DFT results

crystal; space group; case; functional; result; measured
Ni5Sc; F-43m; -; DFT (r2SCAN); E_f -0.23 eV/atom; -
bismuth selenide iodide; P3m1; -; DD-RSH-CAM with spin-orbit coupling; offset of the lowest direct gap above the band gap calculated with DD-RSH-CAM 0.00 eV; -
TcTiCa2O6; P21/c; -; r2SCAN+U; E_f -2.98 eV/atom; -
LuWN3; R3c; gap: HSE06, wavelength: 589, thickness: 500; r2SCAN+rVV10 with independent particles and HSE06's gap, at long wavelengths; "long-wavelength refractive index (IPA) 3.19; Δn(ω→0) in the IPA 0.417"; -
Tl2PbHgF6; R3; -; r2SCAN+rVV10; E_f -2.00 eV/atom; -
NiHfScC3; P4/nmm; -; DFT (r2SCAN); E_f -0.60 eV/atom; -
Cu7O8; Fm-3m; -; DFT (r2SCAN); "ρ 5.22 g cm⁻³; E_coh per atom 3.99 eV/atom; total DOS at the Fermi energy 0.35 per eV per atom"; -
Cr2TiH6; Immm; -; DFT (r2SCAN); E_f -0.18 eV/atom; -
Co2Ni2PtBe; P4/mmm; -; DFT (r2SCAN); cell volume per atom 11.0 Å3/atom; -
uranium tetraboride; P4/mbm; -; DFT-PBE; "ρ 9.59 g cm⁻³; energy relative to competing phases -86 meV atom⁻¹; E_coh per atom 6.76 eV/atom; total DOS at the Fermi energy 0.72 per eV per atom"; density 9.3 g/cm³ (tetragonal), cohesive energy 6.36 eV per atom (tetragonal, atomization energy from thermochemical data at 298 K)
Bi3SbI2Br2; Cm; gap: HSE06, wavelength: 589, thickness: 500; r2SCAN+rVV10; computed Kane energy at the minimum direct band gap 1.18 eV; -
VLiCl3; R3c; transition: Curie; r2SCAN+U fit to orders, Monte Carlo; Curie temperature from exchange parameters fitted to energies of magnetic configurations 17 K; -
AlMo2Si3; C2; -; DFT (r2SCAN); E_f -0.41 eV/atom; -
ScSm2N3; P-3m1; -; DFT-PBE; E_f -1.51 eV/atom; -
Bi2CsBr7; P42/m; -; HSEsol; computed bandgap energy 3.85 eV; -
Ti3Fe10Si7; I4/mmm; -; DFT (r2SCAN); E_f -0.42 eV/atom; -
MnRb2Se2; Ibam; -; DFT-PBE; computed Eg^dir 1.86 eV; -
ordered MoSb0.25As0.75; Pm; -; DFT (r2SCAN); magnetic moment 0.00 μB/atom; -
IrAgRb2Br6; I4/m; -; HSEsol; E_f -1.03 eV/atom; -
CdLu3; P63/mmc; -; DFT (r2SCAN); cell volume per atom 26.3 Å3/atom; -
PaGeO4; I41/amd; -; DFT (r2SCAN); E_f -2.79 eV/atom; -
TlBaBiSnTe5; Cmc21; -; hybrid DFT (HSE06); computed Eg^dir 0.31 eV; -
GaGd2Li2Ge; P-6m2; -; DFT (r2SCAN); computed bandgap energy 0.00 eV; -
SmCsS2; P63/mmc; -; r2SCAN+rVV10; E_f -2.16 eV/atom; -
Mg2Sr2LiN3; P3m1; -; the RPA on formation and cohesion (on PBEsol's orbitals); "RPA energy of formation ΔEf -0.67 eV/atom; RPA cohesive energy 3.38 eV/atom"; -
InPtY; P-62m; -; DFT (r2SCAN); "ρ 10.18 g cm⁻³; E_coh per atom 5.19 eV/atom; total DOS at the Fermi energy 0.82 per eV per atom"; -
CoBa3O5; I4/mcm; -; DFT (r2SCAN); E_f -2.41 eV/atom; -
MnNaSb; P4/nmm; -; DFT-PBE; magnetic moment 0.00 μB/atom; -
MoB2O6; Pmn21; -; DFT (r2SCAN); computed Eg^dir 3.27 eV; -
BiGdO3; R-3; -; DFT (r2SCAN); "ρ 8.66 g cm⁻³; energy relative to competing phases 81 meV atom⁻¹; E_coh per atom 5.42 eV/atom"; -
YHSe; P-6m2; -; hybrid DFT (HSE06); "computed Eg^dir 2.73 eV; ρ 5.66 g cm⁻³; energy relative to competing phases -91 meV atom⁻¹"; -
K2TlPaTe4; I-42m; -; hybrid DFT (HSE06); computed Eg^dir 1.36 eV; -